Computed values

Task: estimate the DFT (r2SCAN) result for a triclinic Al2Co3Si3(001) slab (P-1) (half a layer of Si termination above Co and Si and, on the other side, half a layer of Si termination above Al).
Answer: average surface energy 1.65 J/m2 and azimuthally averaged mean surface stress (tensile > 0) 2.6 N/m

Q: What does r2SCAN+rVV10 give for an orthorhombic AlY3C3(001) slab (Pmma) (C termination above 2 Y and, on the other side, 2 C termination above Y)?
A: The average surface energy is 1.67 J/m2 and the azimuthally averaged mean surface stress (tensile > 0) is 1.1 N/m.

Q: What does DFT (r2SCAN) give for an orthorhombic La5Ge6(001) slab (Cmmm) (La2Ge4 termination above La3Ge2 and, on the other side, La3Ge2 termination above La2Ge4)?
A: The average surface energy is 1.24 J/m2 and the azimuthally averaged mean surface stress (tensile > 0) is 0.9 N/m.

Q: What does DFT (r2SCAN) give for an orthorhombic Al2Fe3Cr(010) slab (Cmmm) (Fe2Al2 termination above CrFe2Al and, on the other side, CrFe2Al termination above CrFe2Al)?
A: The average surface energy is 1.98 J/m2 and the azimuthally averaged mean surface stress (tensile > 0) is 1.2 N/m.

Task: estimate the r2SCAN+rVV10 result for the (110) surface of La2Bi (I4/mmm) (ending in La over LaBi and, on the other side, ending in LaBi over La).
Answer: average surface energy 0.93 J/m2 and azimuthally averaged mean surface stress (tensile > 0) 0.8 N/m

Q: What does DFT (r2SCAN) give for a tetragonal Pt3NiY2Ge4(100) slab (P-4m2) (YNiPtGe2 termination above YPt2Ge2 and, on the other side, YPt2Ge2 termination above YNiPtGe2)?
A: The average surface energy is 1.24 J/m2 and the azimuthally averaged mean surface stress (tensile > 0) is 2.7 N/m.

Q: What does r2SCAN+rVV10 give for an orthorhombic Al2Sr5As6(110) slab (Pbam) (half a layer of Sr termination above Al and, on the other side, half a layer of Sr termination above As)?
A: The average surface energy is 0.81 J/m2, the E_SS − E_V (filled surface states) is 0.28 eV and the azimuthally averaged mean surface stress (tensile > 0) is 0.6 N/m.

Q: What does DFT (r2SCAN) give for a monoclinic Ir8Ca4As7(001) slab (P2_1/m) (Ir termination above As and CaAs and, on the other side, Ca termination above Ir)?
A: The average surface energy is 1.02 J/m2 and the azimuthally averaged mean surface stress (tensile > 0) is 0.7 N/m.

Q: What does DFT (r2SCAN) give for a cubic AlBa2SbO6(100) slab (Fm-3m) (AlSbO4 termination above Ba2O2 and, on the other side, Ba2O2 termination above AlSbO4)?
A: The average surface energy is 1.25 J/m2, the E_SS − E_V (filled surface states) is 0.67 eV, the energy separation of unfilled surface states below the conduction-band bottom is 0.80 eV and the azimuthally averaged mean surface stress (tensile > 0) is 2.7 N/m.

Task: estimate the DFT (r2SCAN) result for a trigonal ZnLa6Ge2S14(10-10) slab (P3) (half a layer of Zn termination above S).
Answer: average surface energy 0.64 J/m2, E_SS − E_V (filled surface states) 0.17 eV and azimuthally averaged mean surface stress (tensile > 0) 0.4 N/m

Q: What does DFT (r2SCAN) give for a tetragonal BeHgSe2(101) slab (I-42d) (half a layer of Se termination above Hg)?
A: The average surface energy is 0.50 J/m2, the E_SS − E_V (filled surface states) is 0.49 eV and the azimuthally averaged mean surface stress (tensile > 0) is -0.1 N/m.

Q: What does DFT (r2SCAN) give for the (001) surface of EuIrSi3 (I4mm) (ending in half a plane of Eu over Ir and, on the other side, ending in half a plane of Eu over Si)?
A: The average surface energy is 1.75 J/m2 and the azimuthally averaged mean surface stress (tensile > 0) is 1.0 N/m.

Task: estimate the DFT (r2SCAN) result for a Cu3Au-type Zn3Ti(100) slab (2 Zn termination above TiZn and, on the other side, TiZn termination above 2 Zn).
Answer: average surface energy 1.60 J/m2 and azimuthally averaged mean surface stress (tensile > 0) 0.6 N/m

Q: What does DFT (r2SCAN) give for a monoclinic BiLaBa2O6(11-1) slab (C2/m) (O termination above 2 Ba and, on the other side, O termination above LaBiO2)?
A: The average surface energy is 0.88 J/m2, the E_SS − E_V (filled surface states) is 0.36 eV, the energy separation of unfilled surface states below the conduction-band bottom is 0.94 eV and the azimuthally averaged mean surface stress (tensile > 0) is 0.7 N/m.

Task: estimate the DFT (r2SCAN) result for the (10-10) surface of ScPd2Zn3 (P6/mmm) (ending in Pd over 2 Zn and, on the other side, ending in ScZn over Pd).
Answer: average surface energy 1.36 J/m2 and azimuthally averaged mean surface stress (tensile > 0) 0.3 N/m

Task: estimate the DFT (r2SCAN) result for a tetragonal Fe2CaP2(001) slab (I4/mmm) (Ca termination above P and, on the other side, P termination above 2 Fe).
Answer: average surface energy 1.18 J/m2 and azimuthally averaged mean surface stress (tensile > 0) -0.2 N/m